Crystal & Symmetry & System & Method & Distance between S and its nearest Sn neighbour [Å] & k_stretch(S–Sn) for the nearest Sn [eV/Å²] & Distance from S to each of its 2nd to 3rd closest Sn neighbors [Å] & k_stretch(S–Sn) for the 2nd–3rd closest Sn atoms to S [eV/Å²] & Distance between S and its nearest O neighbour [Å] & k_stretch(S–O) for the nearest O [eV/Å²] \\
\hline
rutile SnO2 & P42/mnm & S on O's site, neutral & HSE06 & 2.31 & 13.6 & 2.33 & 12.5 & 2.81 & 4.2 \\